Relaxed structures from a DFT study of these cases:
- tetrakis(dimethylamido)hafnium adsorbed on a full inhibitor layer of butanethiol (bound by BuSH → C4H9S* + H*; 2.5 per nm²) on bare TiC(100)
- the reaction Hf(NMe2)4 → C8H23HfN4* + H* (by C-H scission; Hf(NMe2)4 = tetrakis(dimethylamido)hafnium) at a full inhibitor layer of butanethiol (bound by BuSH → C4H9S* + H*; 2.5 per nm²) on bare TiC(100)
- the reaction [C4H9S]* + Hf(NMe2)4 → NMe2* + [C4H9S]Hf(NMe2)3 (Hf(NMe2)4 = tetrakis(dimethylamido)hafnium) at a full inhibitor layer of butanethiol (bound by BuSH → C4H9S* + H*; 2.5 per nm²) on bare TiC(100)
- tetrakis(dimethylamido)hafnium adsorbed on a full inhibitor layer of butanethiol (bound by BuSH → C4H9S* + H*; 2.5 per nm²), less one molecule per cell, on bare TiC(100)
- the reaction [C4H9S]* + Hf(NMe2)4 → NMe2* + [C4H9S]Hf(NMe2)3 (Hf(NMe2)4 = tetrakis(dimethylamido)hafnium) at a full inhibitor layer of butanethiol (bound by BuSH → C4H9S* + H*; 2.5 per nm²), less one molecule per cell, on bare TiC(100)
- the reaction Hf(NMe2)4 → C8H23HfN4* + H* (by C-H scission; Hf(NMe2)4 = tetrakis(dimethylamido)hafnium) at a full inhibitor layer of butanethiol (bound by BuSH → C4H9S* + H*; 2.5 per nm²), less one molecule per cell, on bare TiC(100)

They can include metastable forms and reference structures, such as a clean host or a free molecule. Learned potentials proposed many of the starting structures, and made any amorphous part.

A slab (C68H44HfN4S2Ti52), relaxed in r2SCAN+rVV10 with the first 52 atoms held:
171
Lattice="11.0156 0 0 0 11.0156 0 0 0 27.5" pbc="T T F"
C 0 0 6
Ti 2.118 0.424 6
C 4.237 0.847 6
Ti 6.355 1.271 6
C 8.473 1.695 6
Ti 10.592 2.118 6
C 1.695 2.542 6
Ti 3.813 2.966 6
C 5.931 3.389 6
Ti 8.05 3.813 6
C 10.168 4.237 6
Ti 1.271 4.66 6
C 3.389 5.084 6
Ti 5.508 5.508 6
C 7.626 5.931 6
Ti 9.745 6.355 6
C 0.847 6.779 6
Ti 2.966 7.203 6
C 5.084 7.626 6
Ti 7.203 8.05 6
C 9.321 8.473 6
Ti 0.424 8.897 6
C 2.542 9.321 6
Ti 4.66 9.745 6
C 6.779 10.168 6
Ti 8.897 10.592 6
Ti 0 0 8.16
C 2.118 0.424 8.16
Ti 4.237 0.847 8.16
C 6.355 1.271 8.16
Ti 8.473 1.695 8.16
C 10.592 2.118 8.16
Ti 1.695 2.542 8.16
C 3.813 2.966 8.16
Ti 5.931 3.389 8.16
C 8.05 3.813 8.16
Ti 10.168 4.237 8.16
C 1.271 4.66 8.16
Ti 3.389 5.084 8.16
C 5.508 5.508 8.16
Ti 7.626 5.931 8.16
C 9.745 6.355 8.16
Ti 0.847 6.779 8.16
C 2.966 7.203 8.16
Ti 5.084 7.626 8.16
C 7.203 8.05 8.16
Ti 9.321 8.473 8.16
C 0.424 8.897 8.16
Ti 2.542 9.321 8.16
C 4.66 9.745 8.16
Ti 6.779 10.168 8.16
C 8.897 10.592 8.16
C 0.004 0.004 10.316
Ti 2.108 0.451 10.276
C 4.248 0.852 10.337
Ti 6.359 1.252 10.265
C 8.47 1.691 10.325
Ti 10.607 2.144 10.291
C 1.693 2.549 10.336
Ti 3.804 2.966 10.3
C 5.94 3.384 10.324
Ti 8.063 3.81 10.284
C 10.184 4.237 10.329
Ti 1.268 4.645 10.311
Ti 5.498 5.499 10.27
C 7.62 5.929 10.321
Ti 9.752 6.337 10.274
C 0.857 6.781 10.336
Ti 2.945 7.188 10.261
C 5.076 7.613 10.347
Ti 7.214 8.044 10.264
C 9.322 8.476 10.31
Ti 0.406 8.904 10.27
C 2.536 9.314 10.338
Ti 4.668 9.756 10.295
C 6.781 10.177 10.326
Ti 8.901 10.598 10.271
C 3.394 5.094 10.372
Ti 11.001 0.04 12.347
Ti 5.986 3.374 12.34
Ti 7.69 5.938 12.349
Ti 5.155 7.66 12.348
Ti 9.296 8.465 12.348
Ti 2.524 9.392 12.335
Ti 4.182 0.897 12.388
Ti 8.534 1.698 12.367
Ti 0.775 6.757 12.387
Ti 6.876 10.128 12.398
C 2.129 0.423 12.511
C 10.577 2.103 12.507
Ti 1.697 2.503 12.488
C 3.831 2.964 12.5
C 8.069 3.819 12.482
Ti 10.122 4.237 12.46
Ti 3.422 5.015 12.455
C 9.74 6.375 12.479
C 7.226 8.049 12.498
C 0.423 8.9 12.536
C 4.662 9.737 12.478
C 8.918 10.589 12.496
C 6.391 1.286 12.719
C 1.297 4.646 12.652
C 5.558 5.479 12.738
C 2.975 7.242 12.81
H 0.01 9.204 13.538
H 4.448 9.449 13.536
N 5.026 5.394 14.141
S 5.931 0.446 14.253
S 2.221 6.917 14.394
H 5.336 3.32 14.481
H 4.795 7.48 14.545
H 10.97 1.111 14.82
N 1.597 2.424 14.92
C 5.591 4.29 14.926
N 10.066 4.448 14.936
Hf 1.115 4.474 14.868
C 5.298 6.593 14.943
H 6.675 4.405 15.02
H 6.375 6.791 15.005
H 8.725 0.322 15.079
H 9.644 2.404 15.097
H 8.249 3.461 15.081
H 8.559 5.933 15.086
H 1.18 9.001 15.098
H 1.5 0.355 15.22
H 3.538 1.618 15.197
H 10.191 6.548 15.193
C 0.88 1.246 15.382
H 3.431 3.361 15.35
H 3.436 9.809 15.442
C 9.268 3.356 15.455
C 9.561 5.704 15.482
H 7.008 2.16 15.575
C 2.903 2.432 15.574
C 1.879 8.316 15.579
H 9.71 9.093 15.585
C 6.832 1.098 15.722
H 7.259 9.389 15.672
H 5.152 4.285 15.927
H 4.899 6.457 15.949
C 8.111 0.322 15.988
C 3.065 9.065 16.161
H 1.334 7.772 16.359
H 3.898 8.389 16.368
C 7.885 9.893 16.416
H 6.116 0.978 16.542
H 0.637 1.308 16.456
H 9.237 3.346 16.557
H 9.5 5.657 16.579
C 9.202 9.142 16.554
H 2.81 2.344 16.666
H 8.684 0.846 16.764
N 1.609 4.988 16.844
H 3.169 6.377 16.901
H 9.053 8.119 16.904
H 4.093 0.379 17.305
H 0.15 3.513 17.263
H 9.877 9.643 17.254
H 1.801 10.395 17.296
H 7.333 9.873 17.364
C 2.682 9.768 17.463
C 2.604 5.73 17.569
C 0.863 4.164 17.779
C 3.821 10.611 18.016
H 3.323 5.062 18.079
H 2.385 9.008 18.194
H 4.71 10.001 18.195
H 1.526 3.508 18.368
H 2.161 6.364 18.357
H 0.289 4.769 18.5
H 3.547 0.076 18.957

A slab (C58H17NSTi52), relaxed in r2SCAN+rVV10 with the first 52 atoms held:
129
Lattice="11.0156 0 0 0 11.0156 0 0 0 27.5" pbc="T T F"
C 0 0 6
Ti 2.118 0.424 6
C 4.237 0.847 6
Ti 6.355 1.271 6
C 8.473 1.695 6
Ti 10.592 2.118 6
C 1.695 2.542 6
Ti 3.813 2.966 6
C 5.931 3.389 6
Ti 8.05 3.813 6
C 10.168 4.237 6
Ti 1.271 4.66 6
C 3.389 5.084 6
Ti 5.508 5.508 6
C 7.626 5.931 6
Ti 9.745 6.355 6
C 0.847 6.779 6
Ti 2.966 7.203 6
C 5.084 7.626 6
Ti 7.203 8.05 6
C 9.321 8.473 6
Ti 0.424 8.897 6
C 2.542 9.321 6
Ti 4.66 9.745 6
C 6.779 10.168 6
Ti 8.897 10.592 6
Ti 0 0 8.16
C 2.118 0.424 8.16
Ti 4.237 0.847 8.16
C 6.355 1.271 8.16
Ti 8.473 1.695 8.16
C 10.592 2.118 8.16
Ti 1.695 2.542 8.16
C 3.813 2.966 8.16
Ti 5.931 3.389 8.16
C 8.05 3.813 8.16
Ti 10.168 4.237 8.16
C 1.271 4.66 8.16
Ti 3.389 5.084 8.16
C 5.508 5.508 8.16
Ti 7.626 5.931 8.16
C 9.745 6.355 8.16
Ti 0.847 6.779 8.16
C 2.966 7.203 8.16
Ti 5.084 7.626 8.16
C 7.203 8.05 8.16
Ti 9.321 8.473 8.16
C 0.424 8.897 8.16
Ti 2.542 9.321 8.16
C 4.66 9.745 8.16
Ti 6.779 10.168 8.16
C 8.897 10.592 8.16
Ti 2.11 0.434 10.283
C 4.247 0.85 10.342
Ti 6.357 1.252 10.286
C 8.474 1.692 10.328
Ti 10.598 2.128 10.276
C 1.693 2.549 10.318
Ti 3.811 2.979 10.3
C 5.936 3.392 10.342
Ti 8.053 3.817 10.297
C 10.175 4.238 10.319
Ti 1.27 4.655 10.282
C 3.404 5.088 10.33
Ti 5.489 5.503 10.262
C 7.615 5.928 10.342
Ti 9.752 6.348 10.282
C 0.845 6.777 10.324
Ti 2.967 7.189 10.296
C 5.091 7.622 10.33
Ti 7.207 8.039 10.287
C 9.33 8.47 10.322
Ti 0.414 8.892 10.279
C 2.538 9.325 10.33
Ti 4.667 9.766 10.295
C 6.777 10.18 10.338
Ti 8.905 10.597 10.286
C 0.006 11.014 10.325
Ti 5.102 7.642 12.347
Ti 2.539 9.32 12.346
Ti 0.003 0.042 12.376
Ti 4.167 0.912 12.408
Ti 8.546 1.709 12.379
Ti 1.689 2.553 12.387
Ti 5.966 3.399 12.368
Ti 10.179 4.241 12.391
Ti 7.69 5.936 12.404
Ti 0.857 6.742 12.374
Ti 9.306 8.461 12.368
Ti 6.873 10.127 12.417
C 2.121 0.447 12.505
C 10.6 2.126 12.511
C 3.8 2.964 12.484
C 8.077 3.821 12.493
C 1.281 4.669 12.509
Ti 3.346 5.085 12.46
C 9.745 6.348 12.52
C 2.951 7.212 12.47
C 7.234 8.059 12.491
C 4.665 9.717 12.532
C 8.924 10.588 12.489
C 0.434 8.909 12.552
C 6.386 1.312 12.676
C 5.52 5.511 12.827
H 0.324 8.683 13.645
H 4.328 9.806 13.596
N 4.784 5.433 14.135
S 6.068 0.58 14.285
H 4.314 7.483 14.434
H 5.085 3.377 14.507
H 9.036 1.448 14.718
C 4.828 6.66 14.946
C 5.234 4.342 15.005
H 10.88 10.859 15.109
H 5.861 6.931 15.197
H 8.477 10.068 15.199
H 6.282 4.491 15.296
H 6.876 2.513 15.449
C 8.529 1.148 15.649
C 7.044 1.448 15.586
H 4.609 4.303 15.902
H 4.255 6.508 15.863
C 10.403 10.536 16.042
C 8.895 10.723 15.97
H 10.676 9.493 16.212
H 8.957 1.814 16.41
H 6.543 1.132 16.507
H 10.843 0.121 16.842
H 8.433 10.433 16.921

A molecule (C10H27HfN3S), relaxed in r2SCAN+rVV10:
42
C10H27HfN3S
C 3.331 3.465 0.547
C 2.212 2.51 0.156
C 1.375 3.034 -1.001
C 0.224 2.119 -1.394
S 0.785 0.522 -2.129
H 4.009 3.634 -0.293
H 2.935 4.436 0.851
H 3.921 3.071 1.376
H 1.556 2.328 1.016
H 2.628 1.539 -0.122
H 0.953 4.01 -0.731
H 2.013 3.197 -1.875
H -0.414 2.6 -2.137
H -0.408 1.939 -0.509
Hf -0.421 -0.756 -0.432
C -3.245 -1.239 0.337
N -2.398 -0.313 -0.392
C -3.17 0.711 -1.06
H -3.973 -1.734 -0.323
H -2.646 -2.023 0.813
H -3.811 -0.73 1.13
H -2.521 1.37 -1.638
H -3.731 1.327 -0.343
H -3.902 0.273 -1.755
C -0.949 -3.224 -1.973
N -0.204 -2.724 -0.831
C 0.489 -3.78 -0.131
H -0.286 -3.69 -2.715
H -1.479 -2.409 -2.479
H -1.697 -3.973 -1.675
H 1.022 -3.383 0.735
H -0.208 -4.552 0.228
H 1.221 -4.282 -0.78
C -0.299 -0.008 2.635
N 0.337 -0.455 1.417
C 1.748 -0.733 1.606
H -1.36 0.179 2.465
H -0.207 -0.755 3.438
H 0.154 0.923 3.008
H 2.292 0.15 1.97
H 1.907 -1.543 2.332
H 2.216 -1.035 0.662
